Relaxed structures from a DFT study of these cases:
- a 2-atom Al cluster on bare C54-TiSi2(001)
- a single Al adatom on bare C54-TiSi2(001)
- a 3-atom Al cluster on bare C54-TiSi2(001)
- a 4-atom Al cluster on bare C54-TiSi2(001)
- a 5-atom Al cluster on bare C54-TiSi2(001)
- a 6-atom Al cluster on bare C54-TiSi2(001)

They can include metastable forms and reference structures, such as a clean host or a free molecule. Learned potentials proposed many of the starting structures, and made any amorphous part.

A slab (Al5Si64Ti32), relaxed in PBEsol with the first 48 atoms held:
101
Lattice="12.5473 0 0 -1.763 12.492 0 0 0 25" pbc="T T F"
Si 4.962 0.254 2
Ti 2.242 0.781 2
Si 12.07 1.307 2
Si 9.447 1.816 2
Ti 6.727 2.342 2
Si 4.008 2.869 2
Si 1.384 3.377 2
Ti 11.212 3.904 2
Si 8.493 4.43 2
Si 5.869 4.938 2
Ti 3.15 5.465 2
Si 0.43 5.992 2
Si 10.354 6.5 2
Ti 7.634 7.027 2
Si 4.915 7.553 2
Si 2.292 8.062 2
Ti -0.428 8.588 2
Si 9.4 9.115 2
Si 6.776 9.623 2
Ti 4.057 10.15 2
Si 1.338 10.676 2
Si -1.286 11.184 2
Ti 8.542 11.711 2
Si 5.822 12.238 2
Ti 0 0 4.127
Si 9.828 0.527 4.127
Si 7.204 1.035 4.127
Ti 4.485 1.562 4.127
Si 1.765 2.088 4.127
Si 11.689 2.596 4.127
Ti 8.97 3.123 4.127
Si 6.25 3.65 4.127
Si 3.627 4.158 4.127
Ti 0.907 4.684 4.127
Si 10.735 5.211 4.127
Si 8.111 5.719 4.127
Ti 5.392 6.246 4.127
Si 2.673 6.773 4.127
Si 0.049 7.281 4.127
Ti 9.877 7.807 4.127
Si 7.158 8.334 4.127
Si 4.534 8.842 4.127
Ti 1.814 9.369 4.127
Si -0.905 9.896 4.127
Si 9.019 10.404 4.127
Ti 6.299 10.93 4.127
Si 3.58 11.457 4.127
Si 0.956 11.965 4.127
Ti 6.286 0.007 6.239
Si 8.068 2.068 6.237
Si 9.881 4.162 6.24
Si 6.304 7.32 6.247
Ti 8.083 9.376 6.248
Si 9.866 11.435 6.246
Si 3.542 0.526 6.284
Si 0.936 1.038 6.311
Ti 10.753 1.55 6.303
Si 5.428 2.572 6.293
Ti 2.713 3.105 6.279
Si -0.002 3.646 6.306
Ti 7.185 4.702 6.315
Si 4.472 5.221 6.299
Si 1.831 5.711 6.286
Ti 11.65 6.244 6.271
Si 8.947 6.803 6.253
Ti 3.604 7.822 6.28
Si 0.907 8.304 6.272
Si 10.806 8.819 6.257
Si 5.358 9.929 6.259
Si 2.729 10.421 6.261
Ti 0.023 10.923 6.328
Si 7.225 11.946 6.256
Si 7.656 3.192 8.332
Ti 9.3 5.453 8.343
Si 11.214 0.065 8.36
Ti 8.561 0.767 8.37
Si 5.838 1.25 8.434
Si 10.207 3.004 8.358
Ti 4.989 3.913 8.411
Si 2.226 4.371 8.385
Si -0.589 4.923 8.401
Si 6.687 6.209 8.379
Si 4.205 6.58 8.418
Ti 1.394 6.976 8.446
Si 11.112 7.571 8.368
Si 8.519 8.045 8.372
Ti 5.866 8.678 8.38
Si 3.119 9.207 8.357
Si 0.524 9.464 8.378
Ti 10.303 10.093 8.37
Si 7.617 10.702 8.366
Si 4.987 11.226 8.371
Ti 2.252 11.694 8.425
Si 3.354 1.827 8.454
Ti 0.446 2.348 8.475
Si -0.585 12.268 8.451
Al 2.511 0.451 10.406
Al 0.699 4.872 10.441
Al 3.304 5.583 10.412
Al 2.53 2.992 10.626
Al 2.188 4.781 12.704

A slab (Al6Si64Ti32), relaxed in r2SCAN+rVV10 with the first 48 atoms held:
102
Lattice="12.5473 0 0 -1.763 12.492 0 0 0 25" pbc="T T F"
Si 4.962 0.254 2
Ti 2.242 0.781 2
Si 12.07 1.307 2
Si 9.447 1.816 2
Ti 6.727 2.342 2
Si 4.008 2.869 2
Si 1.384 3.377 2
Ti 11.212 3.904 2
Si 8.493 4.43 2
Si 5.869 4.938 2
Ti 3.15 5.465 2
Si 0.43 5.992 2
Si 10.354 6.5 2
Ti 7.634 7.027 2
Si 4.915 7.553 2
Si 2.292 8.062 2
Ti -0.428 8.588 2
Si 9.4 9.115 2
Si 6.776 9.623 2
Ti 4.057 10.15 2
Si 1.338 10.676 2
Si -1.286 11.184 2
Ti 8.542 11.711 2
Si 5.822 12.238 2
Ti 0 0 4.127
Si 9.828 0.527 4.127
Si 7.204 1.035 4.127
Ti 4.485 1.562 4.127
Si 1.765 2.088 4.127
Si 11.689 2.596 4.127
Ti 8.97 3.123 4.127
Si 6.25 3.65 4.127
Si 3.627 4.158 4.127
Ti 0.907 4.684 4.127
Si 10.735 5.211 4.127
Si 8.111 5.719 4.127
Ti 5.392 6.246 4.127
Si 2.673 6.773 4.127
Si 0.049 7.281 4.127
Ti 9.877 7.807 4.127
Si 7.158 8.334 4.127
Si 4.534 8.842 4.127
Ti 1.814 9.369 4.127
Si -0.905 9.896 4.127
Si 9.019 10.404 4.127
Ti 6.299 10.93 4.127
Si 3.58 11.457 4.127
Si 0.956 11.965 4.127
Ti -0.876 6.245 6.241
Ti 6.261 0.016 6.271
Si 3.545 0.54 6.276
Si 0.914 1.059 6.255
Ti 10.76 1.579 6.291
Si 8.043 2.09 6.269
Si 5.403 2.602 6.274
Ti 2.676 3.124 6.259
Si -0.039 3.678 6.274
Si 9.893 4.185 6.257
Ti 7.175 4.679 6.281
Si 4.462 5.205 6.274
Si 1.849 5.702 6.279
Si 8.921 6.781 6.271
Si 6.3 7.307 6.343
Ti 3.591 7.803 6.293
Si 0.88 8.328 6.259
Si 10.816 8.812 6.282
Ti 8.1 9.38 6.286
Si 5.38 9.889 6.348
Si 2.748 10.404 6.274
Ti 0.01 10.943 6.29
Si 9.85 11.469 6.264
Si 7.219 11.973 6.271
Si 11.276 0.174 8.38
Ti 8.542 0.808 8.423
Si 5.739 1.366 8.371
Si 3.15 1.792 8.389
Ti 0.424 2.375 8.411
Si 10.263 3.008 8.357
Si 7.689 3.297 8.362
Ti 4.93 3.885 8.437
Si 2.194 4.431 8.403
Si -0.416 4.947 8.379
Ti 9.43 5.48 8.427
Si 6.71 5.958 8.392
Si 3.933 6.322 8.403
Ti 1.341 7.02 8.438
Si 11.22 7.523 8.402
Si 8.751 8.036 8.397
Si 2.939 9.17 8.399
Si 0.471 9.516 8.362
Ti 10.377 10.151 8.425
Si 7.737 10.839 8.395
Si 4.963 11.278 8.403
Ti 2.22 11.72 8.422
Si -0.477 12.395 8.357
Ti 5.846 8.601 8.572
Al 7.833 6.869 10.426
Al 3.416 7.739 10.422
Al 8.31 9.462 10.438
Al 3.841 10.348 10.43
Al 5.322 5.924 10.476
Al 6.375 11.261 10.473

A slab (Al6Si64Ti32), relaxed in r2SCAN+rVV10 with the first 48 atoms held:
102
Lattice="12.5473 0 0 -1.763 12.492 0 0 0 25" pbc="T T F"
Si 4.962 0.254 2
Ti 2.242 0.781 2
Si 12.07 1.307 2
Si 9.447 1.816 2
Ti 6.727 2.342 2
Si 4.008 2.869 2
Si 1.384 3.377 2
Ti 11.212 3.904 2
Si 8.493 4.43 2
Si 5.869 4.938 2
Ti 3.15 5.465 2
Si 0.43 5.992 2
Si 10.354 6.5 2
Ti 7.634 7.027 2
Si 4.915 7.553 2
Si 2.292 8.062 2
Ti -0.428 8.588 2
Si 9.4 9.115 2
Si 6.776 9.623 2
Ti 4.057 10.15 2
Si 1.338 10.676 2
Si -1.286 11.184 2
Ti 8.542 11.711 2
Si 5.822 12.238 2
Ti 0 0 4.127
Si 9.828 0.527 4.127
Si 7.204 1.035 4.127
Ti 4.485 1.562 4.127
Si 1.765 2.088 4.127
Si 11.689 2.596 4.127
Ti 8.97 3.123 4.127
Si 6.25 3.65 4.127
Si 3.627 4.158 4.127
Ti 0.907 4.684 4.127
Si 10.735 5.211 4.127
Si 8.111 5.719 4.127
Ti 5.392 6.246 4.127
Si 2.673 6.773 4.127
Si 0.049 7.281 4.127
Ti 9.877 7.807 4.127
Si 7.158 8.334 4.127
Si 4.534 8.842 4.127
Ti 1.814 9.369 4.127
Si -0.905 9.896 4.127
Si 9.019 10.404 4.127
Ti 6.299 10.93 4.127
Si 3.58 11.457 4.127
Si 0.956 11.965 4.127
Si 0.919 1.023 6.238
Si 9.88 4.165 6.235
Si 8.937 6.796 6.238
Si 10.827 8.819 6.224
Si 9.86 11.449 6.22
Ti 6.273 0.025 6.251
Si 3.568 0.525 6.285
Ti 10.762 1.556 6.325
Si 8.046 2.092 6.26
Si 5.401 2.6 6.289
Ti 2.684 3.113 6.287
Si -0.031 3.66 6.255
Ti 7.183 4.698 6.307
Si 4.457 5.194 6.288
Si 1.854 5.695 6.318
Ti 11.652 6.236 6.288
Si 6.314 7.316 6.316
Ti 3.602 7.802 6.282
Si 0.908 8.291 6.301
Ti 8.103 9.377 6.277
Si 2.747 10.408 6.281
Ti 0.025 10.919 6.317
Si 7.223 11.941 6.317
Si 5.365 9.929 6.35
Ti 0.347 2.293 8.345
Ti 9.5 5.519 8.347
Si 8.608 7.986 8.349
Ti 10.327 10.12 8.312
Si -0.538 12.363 8.344
Si 11.232 0.023 8.355
Ti 8.566 0.826 8.424
Si 5.76 1.369 8.394
Si 3.154 1.725 8.386
Si 10.241 3.065 8.363
Si 7.708 3.292 8.353
Si 2.071 4.307 8.441
Si -0.385 4.821 8.394
Si 6.874 6.106 8.428
Si 4.113 6.486 8.359
Si 11.168 7.665 8.358
Si 3.153 9.143 8.358
Si 0.376 9.486 8.396
Si 4.954 11.42 8.414
Ti 4.946 3.917 8.474
Ti 1.417 7.021 8.526
Si 7.676 10.655 8.476
Ti 2.223 11.671 8.466
Ti 5.825 8.614 8.553
Al 3.15 5.199 10.376
Al 4.076 10.355 10.427
Al 5.583 6.168 10.464
Al 3.503 7.748 10.536
Al 1.621 9.523 10.469
Al 6.43 11.39 10.473

A slab (Al6Si64Ti32), relaxed in r2SCAN+rVV10 with the first 48 atoms held:
102
Lattice="12.5473 0 0 -1.763 12.492 0 0 0 25" pbc="T T F"
Si 4.962 0.254 2
Ti 2.242 0.781 2
Si 12.07 1.307 2
Si 9.447 1.816 2
Ti 6.727 2.342 2
Si 4.008 2.869 2
Si 1.384 3.377 2
Ti 11.212 3.904 2
Si 8.493 4.43 2
Si 5.869 4.938 2
Ti 3.15 5.465 2
Si 0.43 5.992 2
Si 10.354 6.5 2
Ti 7.634 7.027 2
Si 4.915 7.553 2
Si 2.292 8.062 2
Ti -0.428 8.588 2
Si 9.4 9.115 2
Si 6.776 9.623 2
Ti 4.057 10.15 2
Si 1.338 10.676 2
Si -1.286 11.184 2
Ti 8.542 11.711 2
Si 5.822 12.238 2
Ti 0 0 4.127
Si 9.828 0.527 4.127
Si 7.204 1.035 4.127
Ti 4.485 1.562 4.127
Si 1.765 2.088 4.127
Si 11.689 2.596 4.127
Ti 8.97 3.123 4.127
Si 6.25 3.65 4.127
Si 3.627 4.158 4.127
Ti 0.907 4.684 4.127
Si 10.735 5.211 4.127
Si 8.111 5.719 4.127
Ti 5.392 6.246 4.127
Si 2.673 6.773 4.127
Si 0.049 7.281 4.127
Ti 9.877 7.807 4.127
Si 7.158 8.334 4.127
Si 4.534 8.842 4.127
Ti 1.814 9.369 4.127
Si -0.905 9.896 4.127
Si 9.019 10.404 4.127
Ti 6.299 10.93 4.127
Si 3.58 11.457 4.127
Si 0.956 11.965 4.127
Ti 2.686 3.13 6.232
Ti -0.87 6.25 6.234
Ti 6.251 -0.001 6.3
Si 3.526 0.581 6.295
Si 0.911 1.07 6.273
Ti 10.763 1.582 6.334
Si 8.025 2.069 6.301
Si 5.445 2.59 6.29
Si -0.036 3.677 6.297
Si 9.92 4.158 6.264
Ti 7.192 4.686 6.31
Si 4.474 5.172 6.265
Si 1.856 5.675 6.284
Si 8.948 6.782 6.256
Si 6.309 7.302 6.264
Ti 3.601 7.792 6.303
Si 0.911 8.295 6.254
Si 10.819 8.812 6.288
Ti 8.103 9.356 6.26
Si 5.363 9.904 6.27
Si 2.73 10.405 6.264
Ti 0.025 10.917 6.308
Si 9.846 11.474 6.287
Si 7.234 11.965 6.298
Si 6.675 6.135 8.347
Si 3.108 1.928 8.448
Si 7.821 3.344 8.403
Si 2.285 4.368 8.418
Si -0.463 5.003 8.402
Ti 9.428 5.505 8.374
Si 4.112 6.343 8.365
Ti 1.415 6.967 8.411
Si 11.266 7.493 8.425
Si 8.646 8.018 8.355
Ti 5.784 8.585 8.428
Si 3.067 9.229 8.379
Si 0.52 9.41 8.364
Ti 10.386 10.147 8.405
Si 7.625 10.607 8.359
Si 4.825 11.065 8.408
Ti 2.166 11.713 8.415
Si -0.451 12.391 8.371
Si 11.414 0.221 8.48
Ti 8.467 0.714 8.479
Si 5.556 1.308 8.455
Ti 0.422 2.389 8.469
Si 10.306 3.047 8.494
Ti 5.003 3.897 8.457
Al 6.678 2.436 10.374
Al 8.759 11.457 10.44
Al 10.767 1.615 10.505
Al 6.196 10.583 10.471
Al 4.219 12.376 10.548
Al 8.487 0.656 11.303

A slab (Al6Si64Ti32), relaxed in r2SCAN+rVV10 with the first 48 atoms held:
102
Lattice="12.5473 0 0 -1.763 12.492 0 0 0 25" pbc="T T F"
Si 4.962 0.254 2
Ti 2.242 0.781 2
Si 12.07 1.307 2
Si 9.447 1.816 2
Ti 6.727 2.342 2
Si 4.008 2.869 2
Si 1.384 3.377 2
Ti 11.212 3.904 2
Si 8.493 4.43 2
Si 5.869 4.938 2
Ti 3.15 5.465 2
Si 0.43 5.992 2
Si 10.354 6.5 2
Ti 7.634 7.027 2
Si 4.915 7.553 2
Si 2.292 8.062 2
Ti -0.428 8.588 2
Si 9.4 9.115 2
Si 6.776 9.623 2
Ti 4.057 10.15 2
Si 1.338 10.676 2
Si -1.286 11.184 2
Ti 8.542 11.711 2
Si 5.822 12.238 2
Ti 0 0 4.127
Si 9.828 0.527 4.127
Si 7.204 1.035 4.127
Ti 4.485 1.562 4.127
Si 1.765 2.088 4.127
Si 11.689 2.596 4.127
Ti 8.97 3.123 4.127
Si 6.25 3.65 4.127
Si 3.627 4.158 4.127
Ti 0.907 4.684 4.127
Si 10.735 5.211 4.127
Si 8.111 5.719 4.127
Ti 5.392 6.246 4.127
Si 2.673 6.773 4.127
Si 0.049 7.281 4.127
Ti 9.877 7.807 4.127
Si 7.158 8.334 4.127
Si 4.534 8.842 4.127
Ti 1.814 9.369 4.127
Si -0.905 9.896 4.127
Si 9.019 10.404 4.127
Ti 6.299 10.93 4.127
Si 3.58 11.457 4.127
Si 0.956 11.965 4.127
Ti 6.272 0.027 6.323
Si 3.57 0.538 6.259
Si 0.921 1.02 6.266
Ti 10.755 1.547 6.308
Si 8.041 2.116 6.257
Si 5.387 2.653 6.265
Ti 2.686 3.109 6.267
Si -0.018 3.638 6.263
Si 9.896 4.157 6.269
Ti 7.169 4.691 6.288
Si 4.438 5.264 6.32
Si 1.815 5.708 6.332
Ti -0.878 6.227 6.273
Si 8.941 6.768 6.258
Si 6.312 7.274 6.287
Ti 3.597 7.832 6.254
Si 0.882 8.333 6.306
Si 10.827 8.839 6.279
Ti 8.087 9.368 6.299
Si 5.39 9.88 6.253
Si 2.749 10.398 6.26
Ti 0.044 10.922 6.297
Si 9.878 11.413 6.273
Si 7.219 11.955 6.251
Si 11.167 7.532 8.338
Si 11.283 0.082 8.384
Ti 8.527 0.791 8.36
Si 5.794 1.531 8.378
Si 3.204 1.73 8.366
Ti 0.41 2.297 8.407
Si 10.253 2.977 8.395
Si 7.74 3.301 8.37
Si 2.276 4.308 8.41
Si -0.528 4.788 8.39
Ti 9.434 5.499 8.414
Si 6.735 6.024 8.429
Si 3.964 6.691 8.435
Si 8.412 7.932 8.369
Ti 5.811 8.588 8.429
Si 3.107 9.205 8.367
Si 0.632 9.664 8.442
Si 7.587 10.811 8.36
Si 5.048 11.063 8.351
Ti 2.35 11.748 8.367
Si -0.457 12.312 8.365
Ti 4.958 3.996 8.451
Ti 1.286 6.991 8.507
Ti 10.34 10.082 8.458
Al 3.129 5.47 10.405
Al 9.667 7.818 10.426
Al -0.39 8.673 10.373
Al 0.816 4.199 10.503
Al 11.603 6.114 10.512
Al 5.467 6.58 10.456

A slab (Al6Si64Ti32), relaxed in RPBE with the first 48 atoms held:
102
Lattice="12.5473 0 0 -1.763 12.492 0 0 0 25" pbc="T T F"
Si 4.962 0.254 2
Ti 2.242 0.781 2
Si 12.07 1.307 2
Si 9.447 1.816 2
Ti 6.727 2.342 2
Si 4.008 2.869 2
Si 1.384 3.377 2
Ti 11.212 3.904 2
Si 8.493 4.43 2
Si 5.869 4.938 2
Ti 3.15 5.465 2
Si 0.43 5.992 2
Si 10.354 6.5 2
Ti 7.634 7.027 2
Si 4.915 7.553 2
Si 2.292 8.062 2
Ti -0.428 8.588 2
Si 9.4 9.115 2
Si 6.776 9.623 2
Ti 4.057 10.15 2
Si 1.338 10.676 2
Si -1.286 11.184 2
Ti 8.542 11.711 2
Si 5.822 12.238 2
Ti 0 0 4.127
Si 9.828 0.527 4.127
Si 7.204 1.035 4.127
Ti 4.485 1.562 4.127
Si 1.765 2.088 4.127
Si 11.689 2.596 4.127
Ti 8.97 3.123 4.127
Si 6.25 3.65 4.127
Si 3.627 4.158 4.127
Ti 0.907 4.684 4.127
Si 10.735 5.211 4.127
Si 8.111 5.719 4.127
Ti 5.392 6.246 4.127
Si 2.673 6.773 4.127
Si 0.049 7.281 4.127
Ti 9.877 7.807 4.127
Si 7.158 8.334 4.127
Si 4.534 8.842 4.127
Ti 1.814 9.369 4.127
Si -0.905 9.896 4.127
Si 9.019 10.404 4.127
Ti 6.299 10.93 4.127
Si 3.58 11.457 4.127
Si 0.956 11.965 4.127
Ti 6.27 0.006 6.305
Si 3.549 0.527 6.31
Si 0.928 1.039 6.301
Ti 10.765 1.57 6.301
Si 8.042 2.09 6.313
Si 5.411 2.594 6.314
Ti 2.686 3.117 6.295
Si -0.027 3.658 6.307
Si 9.904 4.165 6.305
Ti 7.181 4.679 6.307
Si 4.461 5.206 6.319
Si 1.849 5.704 6.316
Ti -0.874 6.242 6.285
Si 8.929 6.78 6.317
Ti 3.598 7.8 6.317
Si 0.878 8.337 6.308
Si 10.817 8.828 6.315
Ti 8.095 9.376 6.317
Si 2.758 10.396 6.318
Ti 0.016 10.936 6.3
Si 9.846 11.47 6.314
Si 7.23 11.969 6.318
Si 6.313 7.291 6.385
Si 5.378 9.887 6.386
Si 5.759 1.35 8.442
Si 3.157 1.766 8.445
Si 10.291 2.938 8.436
Si 7.693 3.327 8.439
Si -0.401 4.9 8.437
Si 0.495 9.568 8.438
Si -0.468 12.324 8.43
Si 11.251 0.219 8.461
Ti 8.536 0.81 8.511
Ti 0.446 2.351 8.492
Ti 4.924 3.875 8.514
Si 2.205 4.448 8.465
Ti 9.453 5.468 8.508
Si 6.73 5.924 8.483
Si 3.97 6.377 8.479
Ti 1.324 7.014 8.52
Si 11.203 7.565 8.453
Si 8.703 8.049 8.476
Si 2.995 9.134 8.476
Ti 10.381 10.16 8.517
Si 7.721 10.794 8.476
Si 4.961 11.264 8.486
Ti 2.23 11.71 8.505
Ti 5.846 8.589 8.648
Al 5.313 5.922 10.6
Al 7.855 6.86 10.558
Al 3.325 7.702 10.593
Al 8.382 9.48 10.6
Al 3.835 10.327 10.56
Al 6.383 11.251 10.599

A slab (Al6Si64Ti32), relaxed in PBEsol with the first 48 atoms held:
102
Lattice="12.5473 0 0 -1.763 12.492 0 0 0 25" pbc="T T F"
Si 4.962 0.254 2
Ti 2.242 0.781 2
Si 12.07 1.307 2
Si 9.447 1.816 2
Ti 6.727 2.342 2
Si 4.008 2.869 2
Si 1.384 3.377 2
Ti 11.212 3.904 2
Si 8.493 4.43 2
Si 5.869 4.938 2
Ti 3.15 5.465 2
Si 0.43 5.992 2
Si 10.354 6.5 2
Ti 7.634 7.027 2
Si 4.915 7.553 2
Si 2.292 8.062 2
Ti -0.428 8.588 2
Si 9.4 9.115 2
Si 6.776 9.623 2
Ti 4.057 10.15 2
Si 1.338 10.676 2
Si -1.286 11.184 2
Ti 8.542 11.711 2
Si 5.822 12.238 2
Ti 0 0 4.127
Si 9.828 0.527 4.127
Si 7.204 1.035 4.127
Ti 4.485 1.562 4.127
Si 1.765 2.088 4.127
Si 11.689 2.596 4.127
Ti 8.97 3.123 4.127
Si 6.25 3.65 4.127
Si 3.627 4.158 4.127
Ti 0.907 4.684 4.127
Si 10.735 5.211 4.127
Si 8.111 5.719 4.127
Ti 5.392 6.246 4.127
Si 2.673 6.773 4.127
Si 0.049 7.281 4.127
Ti 9.877 7.807 4.127
Si 7.158 8.334 4.127
Si 4.534 8.842 4.127
Ti 1.814 9.369 4.127
Si -0.905 9.896 4.127
Si 9.019 10.404 4.127
Ti 6.299 10.93 4.127
Si 3.58 11.457 4.127
Si 0.956 11.965 4.127
Ti 6.269 0.012 6.268
Si 3.563 0.519 6.261
Si 0.918 1.042 6.255
Ti 10.768 1.57 6.274
Si 8.055 2.088 6.27
Si 5.399 2.597 6.27
Ti 2.684 3.117 6.271
Si -0.017 3.654 6.26
Si 9.892 4.17 6.259
Ti 7.184 4.673 6.269
Si 4.477 5.202 6.268
Si 1.836 5.709 6.268
Ti -0.874 6.241 6.257
Si 8.944 6.772 6.267
Si 6.3 7.296 6.334
Ti 3.594 7.8 6.276
Si 0.886 8.336 6.264
Si 10.808 8.83 6.27
Ti 8.1 9.376 6.275
Si 5.392 9.88 6.334
Si 2.744 10.403 6.267
Ti 0.016 10.936 6.269
Si 9.859 11.466 6.268
Si 7.213 11.975 6.267
Si 11.255 0.2 8.381
Ti 8.534 0.802 8.419
Si 5.768 1.364 8.369
Si 3.175 1.736 8.361
Ti 0.45 2.349 8.393
Si 10.277 2.957 8.356
Si 7.687 3.32 8.369
Ti 4.923 3.883 8.42
Si 2.198 4.476 8.383
Si -0.396 4.88 8.356
Ti 9.451 5.472 8.414
Si 6.731 5.927 8.385
Si 3.964 6.359 8.38
Ti 1.333 7.021 8.422
Si 11.209 7.581 8.381
Si 8.721 8.034 8.379
Si 2.977 9.146 8.379
Si 0.487 9.562 8.369
Ti 10.365 10.154 8.42
Si 7.725 10.814 8.377
Si 4.962 11.253 8.385
Ti 2.239 11.706 8.411
Si -0.468 12.332 8.351
Ti 5.848 8.589 8.551
Al 7.851 6.852 10.422
Al 3.385 7.719 10.433
Al 8.318 9.461 10.435
Al 3.844 10.331 10.423
Al 5.321 5.916 10.463
Al 6.376 11.261 10.462

A slab (Al6Si64Ti32), relaxed in RPBE with the first 48 atoms held:
102
Lattice="12.5473 0 0 -1.763 12.492 0 0 0 25" pbc="T T F"
Si 4.962 0.254 2
Ti 2.242 0.781 2
Si 12.07 1.307 2
Si 9.447 1.816 2
Ti 6.727 2.342 2
Si 4.008 2.869 2
Si 1.384 3.377 2
Ti 11.212 3.904 2
Si 8.493 4.43 2
Si 5.869 4.938 2
Ti 3.15 5.465 2
Si 0.43 5.992 2
Si 10.354 6.5 2
Ti 7.634 7.027 2
Si 4.915 7.553 2
Si 2.292 8.062 2
Ti -0.428 8.588 2
Si 9.4 9.115 2
Si 6.776 9.623 2
Ti 4.057 10.15 2
Si 1.338 10.676 2
Si -1.286 11.184 2
Ti 8.542 11.711 2
Si 5.822 12.238 2
Ti 0 0 4.127
Si 9.828 0.527 4.127
Si 7.204 1.035 4.127
Ti 4.485 1.562 4.127
Si 1.765 2.088 4.127
Si 11.689 2.596 4.127
Ti 8.97 3.123 4.127
Si 6.25 3.65 4.127
Si 3.627 4.158 4.127
Ti 0.907 4.684 4.127
Si 10.735 5.211 4.127
Si 8.111 5.719 4.127
Ti 5.392 6.246 4.127
Si 2.673 6.773 4.127
Si 0.049 7.281 4.127
Ti 9.877 7.807 4.127
Si 7.158 8.334 4.127
Si 4.534 8.842 4.127
Ti 1.814 9.369 4.127
Si -0.905 9.896 4.127
Si 9.019 10.404 4.127
Ti 6.299 10.93 4.127
Si 3.58 11.457 4.127
Si 0.956 11.965 4.127
Si 3.53 0.564 6.332
Si 0.922 1.052 6.32
Si 8.026 2.079 6.343
Si 5.437 2.592 6.331
Ti 2.69 3.128 6.275
Si -0.031 3.666 6.335
Si 9.92 4.151 6.307
Ti 7.187 4.685 6.328
Si 4.464 5.189 6.311
Si 1.852 5.689 6.319
Ti -0.874 6.251 6.274
Si 8.945 6.782 6.295
Si 6.314 7.296 6.307
Ti 3.6 7.796 6.313
Si 0.899 8.311 6.299
Si 10.821 8.822 6.317
Ti 8.099 9.36 6.295
Si 5.362 9.901 6.316
Si 2.74 10.4 6.311
Ti 0.026 10.92 6.318
Si 9.845 11.472 6.326
Si 7.236 11.966 6.338
Ti 4.495 12.491 6.337
Ti 10.764 1.577 6.362
Si 6.681 6.095 8.418
Si 4.092 6.404 8.441
Si 8.623 8.024 8.427
Si 0.523 9.478 8.431
Si 7.636 10.617 8.443
Si -0.466 12.331 8.446
Si 5.616 1.301 8.525
Si 3.124 1.88 8.499
Si 7.779 3.372 8.481
Ti 4.982 3.904 8.538
Si 2.262 4.4 8.473
Si -0.443 4.972 8.456
Ti 9.441 5.504 8.451
Ti 1.401 6.987 8.493
Si 11.255 7.533 8.473
Ti 5.801 8.579 8.518
Si 3.097 9.184 8.453
Ti 10.381 10.143 8.488
Si 4.852 11.09 8.494
Ti 2.173 11.702 8.511
Si 11.36 0.232 8.552
Ti 8.476 0.728 8.56
Ti 0.438 2.38 8.551
Si 10.279 2.993 8.567
Al 6.633 2.478 10.516
Al 6.2 10.566 10.606
Al 8.793 11.446 10.582
Al 10.834 1.639 10.665
Al 4.182 12.373 10.699
Al 8.498 0.693 11.419

A slab (Al6Si64Ti32), relaxed in PBEsol with the first 48 atoms held:
102
Lattice="12.5473 0 0 -1.763 12.492 0 0 0 25" pbc="T T F"
Si 4.962 0.254 2
Ti 2.242 0.781 2
Si 12.07 1.307 2
Si 9.447 1.816 2
Ti 6.727 2.342 2
Si 4.008 2.869 2
Si 1.384 3.377 2
Ti 11.212 3.904 2
Si 8.493 4.43 2
Si 5.869 4.938 2
Ti 3.15 5.465 2
Si 0.43 5.992 2
Si 10.354 6.5 2
Ti 7.634 7.027 2
Si 4.915 7.553 2
Si 2.292 8.062 2
Ti -0.428 8.588 2
Si 9.4 9.115 2
Si 6.776 9.623 2
Ti 4.057 10.15 2
Si 1.338 10.676 2
Si -1.286 11.184 2
Ti 8.542 11.711 2
Si 5.822 12.238 2
Ti 0 0 4.127
Si 9.828 0.527 4.127
Si 7.204 1.035 4.127
Ti 4.485 1.562 4.127
Si 1.765 2.088 4.127
Si 11.689 2.596 4.127
Ti 8.97 3.123 4.127
Si 6.25 3.65 4.127
Si 3.627 4.158 4.127
Ti 0.907 4.684 4.127
Si 10.735 5.211 4.127
Si 8.111 5.719 4.127
Ti 5.392 6.246 4.127
Si 2.673 6.773 4.127
Si 0.049 7.281 4.127
Ti 9.877 7.807 4.127
Si 7.158 8.334 4.127
Si 4.534 8.842 4.127
Ti 1.814 9.369 4.127
Si -0.905 9.896 4.127
Si 9.019 10.404 4.127
Ti 6.299 10.93 4.127
Si 3.58 11.457 4.127
Si 0.956 11.965 4.127
Ti 2.691 3.127 6.245
Si 3.538 0.559 6.285
Si 0.916 1.05 6.276
Ti 10.766 1.58 6.317
Si 8.032 2.08 6.3
Si 5.43 2.596 6.283
Si -0.016 3.656 6.282
Si 9.909 4.151 6.261
Ti 7.188 4.687 6.296
Si 4.479 5.182 6.267
Si 1.842 5.693 6.271
Ti -0.872 6.252 6.25
Si 8.957 6.778 6.251
Si 6.303 7.297 6.264
Ti 3.599 7.795 6.284
Si 0.911 8.31 6.253
Si 10.806 8.834 6.267
Ti 8.1 9.355 6.26
Si 5.375 9.896 6.269
Si 2.729 10.403 6.266
Ti 0.029 10.92 6.283
Si 9.854 11.468 6.277
Si 7.222 11.971 6.288
Ti 4.493 12.49 6.288
Si 6.685 6.1 8.349
Si 7.637 10.628 8.345
Si 11.372 0.233 8.45
Si 5.606 1.307 8.425
Si 3.128 1.852 8.416
Si 7.794 3.379 8.406
Ti 4.976 3.897 8.445
Si 2.249 4.425 8.385
Si -0.429 4.928 8.365
Ti 9.458 5.501 8.359
Si 4.096 6.389 8.362
Ti 1.39 6.992 8.397
Si 11.233 7.584 8.379
Si 8.623 8.006 8.354
Ti 5.807 8.584 8.425
Si 3.1 9.195 8.376
Si 0.523 9.479 8.351
Ti 10.367 10.152 8.395
Si 4.847 11.08 8.392
Ti 2.189 11.703 8.415
Si -0.461 12.326 8.373
Ti 8.473 0.727 8.462
Ti 0.44 2.366 8.454
Si 10.291 3.007 8.478
Al 6.643 2.456 10.38
Al 8.782 11.456 10.444
Al 10.813 1.621 10.518
Al 6.207 10.587 10.465
Al 4.206 12.373 10.543
Al 8.495 0.684 11.263
